Calculated properties

Formula	Space group	System	Functional	Result
Cs4Cu2Cd5S8	C2	temperature: 300	PET-MAD, anharmonic (SCPH), on a structure that the potential relaxed and DFT didn't	lowest static frequency in the superlattice at 300 K by SCPH in a learned potential 18 cm⁻¹; static frequency of the softest mode that doubles the cell at 300 K by SCPH in a learned potential 18 cm⁻¹; static frequency of the lowest optical mode at Γ, if it's polar, at 300 K by SCPH in a learned potential 27 cm⁻¹; anharmonicity σ, with zero-point motion, at 300 K by SCPH in a learned potential 0.29; vibrational free energy at 300 K by SCPH in a learned potential -49.6 meV per atom; temperature from which it is stable by SCPH in a learned potential 0.0 K
Mn2FeO3	I-4m2	temperature: 300	PET-OMat, anharmonic (SCPH), on a structure that the potential relaxed and DFT didn't	lowest static frequency in the superlattice at 300 K by SCPH in a learned potential 38 cm⁻¹; static frequency of the softest mode that doubles the cell at 300 K by SCPH in a learned potential 53 cm⁻¹; static frequency of the lowest optical mode at Γ, if it's polar, at 300 K by SCPH in a learned potential 89 cm⁻¹; anharmonicity σ, with zero-point motion, at 300 K by SCPH in a learned potential 0.39; vibrational free energy at 300 K by SCPH in a learned potential 9.9 meV per atom; temperature from which it is stable by SCPH in a learned potential 0.0 K
Ti5Be2B8	Amm2, #38	temperature: 300	PET-OMAD, anharmonic (SCPH), on a structure that the potential relaxed and DFT didn't	lowest static frequency in the superlattice at 300 K by SCPH in a learned potential 146 cm⁻¹; static frequency of the softest mode that doubles the cell at 300 K by SCPH in a learned potential 146 cm⁻¹; anharmonicity σ, with zero-point motion, at 300 K by SCPH in a learned potential 0.16; vibrational free energy at 300 K by SCPH in a learned potential 86.8 meV per atom; temperature from which it is stable by SCPH in a learned potential 0.0 K; anharmonicity σ, without zero-point motion, at 300 K by SCPH in a learned potential 0.12